Formula & Space group & Functional & Result \\
\hline
orthorhombic Ba$_2$FeSbS$_5$ & Pnma & r2SCAN+rVV10 & E_above_hull 0.0 meV atom⁻¹; cohesion energy 4.49 eV per atom; density ρ 4.27 g/cm3; energy of formation including the spin-orbit interaction -1.424 eV per atom \\
TaV(PO4)3 & R3c & r2SCAN+U & E_above_hull 0.0 meV atom⁻¹; density ρ 3.72 g/cm3; energy of formation including the spin-orbit interaction -2.660 eV per atom \\